{"formula": "orthorhombic CaGeN2", "sg": "Pna2_1", "xc": "r²SCAN", "⟨V_Bader⟩(Ca) [Å3]": 12.6, "⟨V_Bader⟩(Ge) [Å3]": 9.2, "⟨V_Bader⟩(N) [Å3]": 16.2}
{"formula": "triclinic Mn7Zr5", "sg": "P-1", "xc": "r²SCAN", "⟨V_Bader⟩(Zr) [Å3]": 17.3, "⟨V_Bader⟩(Mn) [Å3]": 17.8}
{"formula": "Na2USn2S6", "sg": "C2/m", "xc": "r2SCAN+rVV10", "⟨V_Bader⟩(Na) [Å3]": 9.4, "⟨V_Bader⟩(U) [Å3]": 17.7, "⟨V_Bader⟩(Sn) [Å3]": 21.5, "⟨V_Bader⟩(S) [Å3]": 31.7}
{"formula": "rhombohedral ZrY3S6", "sg": "R-3", "xc": "r²SCAN", "⟨V_Bader⟩(Y) [Å3]": 15.2, "⟨V_Bader⟩(Zr) [Å3]": 13.7, "⟨V_Bader⟩(S) [Å3]": 31.4}
{"formula": "cubic BiNi6La12", "sg": "Im-3", "xc": "r²SCAN", "⟨V_Bader⟩(La) [Å3]": 29.0, "⟨V_Bader⟩(Ni) [Å3]": 23.3, "⟨V_Bader⟩(Bi) [Å3]": 49.1}
{"formula": "orthorhombic Zn2AuSr2", "sg": "Amm2", "xc": "r²SCAN", "⟨V_Bader⟩(Sr) [Å3]": 21.0, "⟨V_Bader⟩(Au) [Å3]": 32.8, "⟨V_Bader⟩(Zn) [Å3]": 29.4}
{"formula": "tetragonal RuCoCaAs2", "sg": "I-4m2", "xc": "r²SCAN", "⟨V_Bader⟩(Ca) [Å3]": 13.9, "⟨V_Bader⟩(Co) [Å3]": 13.0, "⟨V_Bader⟩(Ru) [Å3]": 18.0, "⟨V_Bader⟩(As) [Å3]": 21.7}
{"formula": "Hf3Ru3SiP2", "sg": "P-62m", "xc": "r²SCAN", "⟨V_Bader⟩(Hf) [Å3]": 12.6, "⟨V_Bader⟩(Ru) [Å3]": 17.1, "⟨V_Bader⟩(Si) [Å3]": 12.3, "⟨V_Bader⟩(P) [Å3]": 17.1}
{"formula": "orthorhombic barium pyrophosphate (Ba2P2O7)", "sg": "Amm2", "xc": "r²SCAN", "⟨V_Bader⟩(Ba) [Å3]": 25.1, "⟨V_Bader⟩(P) [Å3]": 2.9, "⟨V_Bader⟩(O) [Å3]": 16.9}
{"formula": "Hf2Rh9Sn", "sg": "P4/mmm", "xc": "r²SCAN", "⟨V_Bader⟩(Hf) [Å3]": 11.6, "⟨V_Bader⟩(Rh) [Å3]": 15.9, "⟨V_Bader⟩(Sn) [Å3]": 14.2}
{"formula": "Cs4Au2Cl", "sg": "Fdd2", "xc": "r²SCAN", "⟨V_Bader⟩(Cs) [Å3]": 48.4, "⟨V_Bader⟩(Au) [Å3]": 55.1, "⟨V_Bader⟩(Cl) [Å3]": 41.1}
{"formula": "orthorhombic Rh2Mg5Ca", "sg": "Immm", "xc": "r²SCAN", "⟨V_Bader⟩(Ca) [Å3]": 16.2, "⟨V_Bader⟩(Mg) [Å3]": 9.8, "⟨V_Bader⟩(Rh) [Å3]": 52.3}
{"formula": "tetragonal Mo4ZrNa4O16", "sg": "I4_1/a", "xc": "r²SCAN", "⟨V_Bader⟩(Na) [Å3]": 8.6, "⟨V_Bader⟩(Zr) [Å3]": 9.9, "⟨V_Bader⟩(Mo) [Å3]": 10.2, "⟨V_Bader⟩(O) [Å3]": 15.8}
{"formula": "Sr2Ta2O7", "sg": "C2/m", "xc": "r²SCAN", "⟨V_Bader⟩(Sr) [Å3]": 17.8, "⟨V_Bader⟩(Ta) [Å3]": 11.3, "⟨V_Bader⟩(O) [Å3]": 19.5}
{"formula": "LiIn2S3Br", "sg": "R-3m", "xc": "r²SCAN", "⟨V_Bader⟩(Li) [Å3]": 3.9, "⟨V_Bader⟩(In) [Å3]": 15.5, "⟨V_Bader⟩(S) [Å3]": 30.7, "⟨V_Bader⟩(Br) [Å3]": 34.6}
{"formula": "orthorhombic Au2AgMg5", "sg": "Pbam", "xc": "r²SCAN", "⟨V_Bader⟩(Mg) [Å3]": 6.6, "⟨V_Bader⟩(Ag) [Å3]": 35.5, "⟨V_Bader⟩(Au) [Å3]": 39.5}
{"formula": "AgZn2Te3", "sg": "Cc", "xc": "r2SCAN+rVV10", "⟨V_Bader⟩(Ag) [Å3]": 24.2, "⟨V_Bader⟩(Zn) [Å3]": 16.9, "⟨V_Bader⟩(Te) [Å3]": 38.2}
{"formula": "cubic Rh7La4Sb6", "sg": "Im-3m", "xc": "r²SCAN", "⟨V_Bader⟩(La) [Å3]": 20.3, "⟨V_Bader⟩(Rh) [Å3]": 20.1, "⟨V_Bader⟩(Sb) [Å3]": 23.6}
{"formula": "orthorhombic NiYC2", "sg": "Amm2", "xc": "r²SCAN", "⟨V_Bader⟩(Y) [Å3]": 13.6, "⟨V_Bader⟩(Ni) [Å3]": 12.7, "⟨V_Bader⟩(C) [Å3]": 11.1}
{"formula": "TaMn3Pt12", "sg": "P4/mmm", "xc": "r²SCAN", "⟨V_Bader⟩(Ta) [Å3]": 11.4, "⟨V_Bader⟩(Mn) [Å3]": 9.7, "⟨V_Bader⟩(Pt) [Å3]": 16.8}
{"formula": "La5InGa2", "sg": "I4/mcm", "xc": "r²SCAN", "⟨V_Bader⟩(La) [Å3]": 29.1, "⟨V_Bader⟩(In) [Å3]": 42.5, "⟨V_Bader⟩(Ga) [Å3]": 32.0}
{"formula": "monoclinic hafnium disulfide (HfS2)", "sg": "P2_1/m", "xc": "r²SCAN", "⟨V_Bader⟩(Hf) [Å3]": 12.4, "⟨V_Bader⟩(S) [Å3]": 23.9}
{"formula": "hexagonal Sn2Pd6As", "sg": "P-62m", "xc": "r²SCAN", "⟨V_Bader⟩(Pd) [Å3]": 17.0, "⟨V_Bader⟩(Sn) [Å3]": 16.4, "⟨V_Bader⟩(As) [Å3]": 14.2}
{"formula": "C6H6N2O8U", "sg": "Pc", "xc": "r2SCAN+rVV10", "⟨V_Bader⟩(U) [Å3]": 14.9, "⟨V_Bader⟩(C) [Å3]": 7.2, "⟨V_Bader⟩(O) [Å3]": 16.3, "⟨V_Bader⟩(N) [Å3]": 14.4, "⟨V_Bader⟩(H) [Å3]": 2.9}
{"formula": "orthorhombic HfHo2S5", "sg": "Pnma", "xc": "r²SCAN", "⟨V_Bader⟩(Ho) [Å3]": 14.9, "⟨V_Bader⟩(Hf) [Å3]": 12.1, "⟨V_Bader⟩(S) [Å3]": 23.6}
{"formula": "monoclinic GaNi6Fe2", "sg": "C2/m", "xc": "r²SCAN", "⟨V_Bader⟩(Fe) [Å3]": 10.4, "⟨V_Bader⟩(Ni) [Å3]": 11.3, "⟨V_Bader⟩(Ga) [Å3]": 11.7}
{"formula": "orthorhombic calcium iridate (CaIrO3)", "sg": "Pnma", "xc": "r²SCAN", "⟨V_Bader⟩(Ca) [Å3]": 10.8, "⟨V_Bader⟩(Ir) [Å3]": 12.3, "⟨V_Bader⟩(O) [Å3]": 11.3}
{"formula": "tetragonal Sn2Mn2Ba", "sg": "I4/mmm", "xc": "r²SCAN", "⟨V_Bader⟩(Ba) [Å3]": 27.9, "⟨V_Bader⟩(Mn) [Å3]": 18.4, "⟨V_Bader⟩(Sn) [Å3]": 34.1}
{"formula": "tetragonal AgCsC2", "sg": "P4_2/mmc", "xc": "r²SCAN", "⟨V_Bader⟩(Cs) [Å3]": 42.2, "⟨V_Bader⟩(Ag) [Å3]": 36.4, "⟨V_Bader⟩(C) [Å3]": 18.9}
{"formula": "orthorhombic Sn2Pd8Sb", "sg": "Immm", "xc": "r²SCAN", "⟨V_Bader⟩(Pd) [Å3]": 17.0, "⟨V_Bader⟩(Sn) [Å3]": 15.9, "⟨V_Bader⟩(Sb) [Å3]": 17.4}
{"formula": "monoclinic PtNiCa2O6", "sg": "P2_1/c", "xc": "r2SCAN+U", "⟨V_Bader⟩(Ca) [Å3]": 11.0, "⟨V_Bader⟩(Ni) [Å3]": 8.3, "⟨V_Bader⟩(Pt) [Å3]": 11.3, "⟨V_Bader⟩(O) [Å3]": 11.9}
{"formula": "triclinic C10H17ON", "sg": "P1", "xc": "r2SCAN+rVV10", "⟨V_Bader⟩(C) [Å3]": 8.0, "⟨V_Bader⟩(H) [Å3]": 6.5, "⟨V_Bader⟩(O) [Å3]": 15.5, "⟨V_Bader⟩(N) [Å3]": 22.7}